Calculated properties

reactant complex of the gas-phase protolysis Ti(CH3CH(CH3)O)4 + HI → Ti(CH3CH(CH3)O)3I + CH3CH(CH3)OH, multiplicity = 1; ωB97X-D3(BJ); titanium–oxygen distance for the bond that the reaction cleaves 1.95 Å; Ti-O Mayer bond order (bond broken by the reaction) 0.51; hydrogen–iodine distance for the bond that the reaction cleaves 2.06 Å; H-I Mayer bond order (bond broken by the reaction) 0.50; Ti-I bond distance (bond that forms during the reaction) 4.38 Å; titanium-iodine bond order from Mayer analysis for the bond that the reaction forms 0.04
the transition state of the gas-phase ligand exchange Ti(CH3CH(CH3)O)4 + SiH2Cl2 → Ti(CH3CH(CH3)O)3Cl + SiH2ClOCH(CH3)2, singlet path; ωB97X-D3(BJ); r(Ti–O) for the bond being broken 2.02 Å; order of the breaking titanium-oxygen bond from Mayer analysis 0.38; r(Si–Cl) for the bond being broken 2.25 Å; order of the breaking silicon-chlorine bond from Mayer analysis 0.73; Ti-Cl distance (forming bond) 2.60 Å; Ti–Cl Mayer bond order (forming bond) 0.39